Simulation summary

| crystal | symmetry | system | method | remark | calculated largest eigenvalue gap in the neighborhood of the Fermi level [eV] | calculated energy gap between occupied and unoccupied states [eV] |
|---|---|---|---|---|---|---|
| monoclinic Pb₅Sn₃SSe₇ | Pm | - | LDA | - | 0.236 | 0.236 |
| CdZn5SSe5 | Cm | neutral Se vacancy (site 2 of 5), 36-atom cell | HSE06 | - | 2.128 | 2.128 |
| Tl2SeBr6 | I4/m | neutral Se-on-Br antisite (site 1 of 2), 36-atom cell | TPSSh | doubtful: the run may have ended in a false, metastable or unconverged electronic or spin state | 1.384 | 0.837 |
| triclinic InSb₃S₂Te₄ | P1 | neutral S antisite on the Te site (next to 1 S, 3 Sb and 2 Te), 30-atom cell | HSE06+D3(BJ) | - | 0.722 | 0.722 |